Calculated properties

crystal & system & method & remark & frozen-atom removal energy (to take neutral HfCl4 far away with every atom frozen) [eV] \\
\hline
initially bare amorphous HfO$_2$ surface with O replaced by 2 Cl (5.0 per nm²) & recoil ejection of HfCl4 from the surface, HfCl$_4$ with its bridging ligands kicked collectively along the outward normal, 1 Hf–O + 1 Hf–Cl + 1 Cl–Hf bonds to the surface, Hf depth 1.94 Å below the top atom, cell area 1.19 nm², 0 K & PBEsol on r2SCAN geometries & not checked against measurements; a learned potential made the glass & 3.71 \\